Calculated properties

HISS+SOC gives the (010) facet of orthorhombic cadmium telluride (Pbca) (18.4 Å slab) an electron affinity (EA) of 3.74 eV. In experiments on CdTe (zinc blende, F-43m), the electron affinity is 4.28 eV (300 K).